{"formula": "reaction cyclo[CH(CH(CH3)2)CH2CH2CH(CH3)CH2CH2]* → cyclo[C(CH(CH3)2)CH2CH2CH(CH3)CH2CH2]* + H* on Ru(0001)", "xc": "rev-vdW-DF2", "C-H bond length in the transition state (breaking bond) [Å]": 1.65, "magnitude of the imaginary frequency at the transition state in the rigid-slab approximation [cm-1]": 928, "transition-state net Bader charge of the adsorbate [e]": -0.07, "zero-point energy contribution to the forward activation barrier [eV]": -0.18}
{"formula": "reaction Mo((CH3)3CN)2(N(CH3)2)2* → Mo(CH3C(CH2)(CH3)N)((CH3)3CN)(N(CH3)2)2* + H* on Mo(110) precovered with 3.4 N(CH3)2 per nm²", "case": "1.75 nm² cell", "xc": "rev-vdW-DF2", "remark": "the layer rearranges into a higher form than its reference, and a lower one may exist", "C-H bond length in the transition state (breaking bond) [Å]": 1.56, "magnitude of the imaginary frequency at the transition state in the rigid-slab approximation [cm-1]": 1079, "transition-state net Bader charge of the adsorbate [e]": -1.68, "zero-point energy contribution to the forward activation barrier [eV]": -0.02}
{"formula": "dissociation of adsorbed CH3C(CH3)NC into adsorbed CH3C(CH2)NC and H on the Ni/Si-terminated NiSi(111) surface", "xc": "rev-vdW-DF2", "C-H bond length in the transition state (breaking bond) [Å]": 1.70, "magnitude of the imaginary frequency at the transition state in the rigid-slab approximation [cm-1]": 858, "transition-state net Bader charge of the adsorbate [e]": -2.37, "zero-point energy contribution to the forward activation barrier [eV]": -0.17}
{"formula": "*CCHCH2CCCH2CHC → *CCHCH2CCCHCHC + *H over Ir(211)", "xc": "rev-vdW-DF2", "C-H bond length in the transition state (breaking bond) [Å]": 1.40, "magnitude of the imaginary frequency at the transition state in the rigid-slab approximation [cm-1]": 1007, "transition-state net Bader charge of the adsorbate [e]": -0.85, "zero-point energy contribution to the forward activation barrier [eV]": -0.17}
{"formula": "dissociation step HCp(ad) → Cp(ad) + H(ad) on the Co/Si termination of CoSi2(110)", "xc": "rev-vdW-DF2", "C-H bond length in the transition state (breaking bond) [Å]": 1.70, "magnitude of the imaginary frequency at the transition state in the rigid-slab approximation [cm-1]": 866, "transition-state net Bader charge of the adsorbate [e]": -2.34, "zero-point energy contribution to the forward activation barrier [eV]": -0.16}
{"formula": "*CH2C(O)CHC(C)O → *CHC(O)CHC(C)O + *H over Rh(211)", "xc": "rev-vdW-DF2", "C-H bond length in the transition state (breaking bond) [Å]": 1.61, "magnitude of the imaginary frequency at the transition state in the rigid-slab approximation [cm-1]": 823, "transition-state net Bader charge of the adsorbate [e]": -1.09, "zero-point energy contribution to the forward activation barrier [eV]": -0.16}
{"formula": "dissociation of adsorbed CH3CC into adsorbed CH2CC and H on the Al/Ni-terminated NiAl(110) surface", "xc": "rev-vdW-DF2", "C-H bond length in the transition state (breaking bond) [Å]": 1.55, "magnitude of the imaginary frequency at the transition state in the rigid-slab approximation [cm-1]": 1016, "transition-state net Bader charge of the adsorbate [e]": -1.73, "zero-point energy contribution to the forward activation barrier [eV]": -0.14}
{"formula": "surface reaction CHCHO(ads) + O(ads) → CHCO(ads) + OH(ads) on W(110)", "xc": "rev-vdW-DF2", "C-H bond length in the transition state (breaking bond) [Å]": 1.50, "hydrogen-oxygen distance in the activated complex (bond being formed) [Å]": 1.24, "magnitude of the imaginary frequency at the transition state in the rigid-slab approximation [cm-1]": 1410, "transition-state net Bader charge of the adsorbate [e]": -2.45, "zero-point energy contribution to the forward activation barrier [eV]": -0.15}
{"formula": "the reaction CH3CHCH* → CH2CHCH* + H* on Si-terminated PtSi(011) (axes b < a < c)", "xc": "rev-vdW-DF2", "C-H bond length in the transition state (breaking bond) [Å]": 1.71, "magnitude of the imaginary frequency at the transition state in the rigid-slab approximation [cm-1]": 586, "transition-state net Bader charge of the adsorbate [e]": -1.07, "zero-point energy contribution to the forward activation barrier [eV]": -0.14}
{"formula": "the reaction CH3NH2* → CH2NH2* + H* on Mo/N-terminated β-Mo2N(001)", "xc": "rev-vdW-DF2", "C-H bond length in the transition state (breaking bond) [Å]": 1.49, "magnitude of the imaginary frequency at the transition state in the rigid-slab approximation [cm-1]": 1017, "transition-state net Bader charge of the adsorbate [e]": -0.29, "zero-point energy contribution to the forward activation barrier [eV]": -0.17}
{"formula": "Ti(CH3)Cl3* -> Ti(CH2)Cl3* + H* on γ-TiAl(110) with Al termination", "xc": "rev-vdW-DF2", "C-H bond length in the transition state (breaking bond) [Å]": 1.78, "magnitude of the imaginary frequency at the transition state in the rigid-slab approximation [cm-1]": 1080, "transition-state net Bader charge of the adsorbate [e]": -2.39, "zero-point energy contribution to the forward activation barrier [eV]": -0.18}